Computed values

monoclinic HfO2, Co incorporated on the Hf sublattice, net spin 4 μB at charge -1 and 3 μB at charge -2
functional: HISS
remark: the host also self-traps holes; such values missed their lab check
0 K emission peak width (FWHM) for capture of a VBM hole by the -2 charge state: 0.53 eV

wurtzite GaN, Pt interstitial defect, net spin 0 μB at charge +2 and 1 μB at charge +1
functional: HISS
remark: such values missed their lab check
photoluminescence linewidth at 0 K for recombination of a conduction-band electron with the defect in charge state +2: 0.30 eV

beta-Si3N4, Ge incorporated on the N sublattice, on the N site with 3 Si neighbours at a mean 1.73 Å, net spin 0 μB at charge +1 and 1 μB at charge 0
functional: r2SCAN
remark: one charge is never the lowest (negative U); such values missed their lab check
photoluminescence linewidth at 0 K for recombination of a conduction-band electron with the defect in charge state +1: 0.55 eV
0 K emission peak width (FWHM) for capture of a VBM hole by the 0 charge state: 0.44 eV

diamond cubic Si [Fd-3m], substitutional W, net spin 2 μB at charge 0 and 1 μB at charge -1
functional: HISS
remark: such values missed their lab check
0 K emission peak width (FWHM) for capture of a VBM hole by the -1 charge state: 0.11 eV

4H-SiC, Ca incorporated on the Si sublattice, on the quasi-cubic site of Si, net spin 2 μB at charge 0 and 1 μB at charge -1
functional: r2SCAN
remark: the spin is unsure; such values missed their lab check
photoluminescence linewidth at 0 K for recombination of a conduction-band electron with the defect in charge state 0: 0.28 eV
0 K emission peak width (FWHM) for capture of a VBM hole by the -1 charge state: 0.30 eV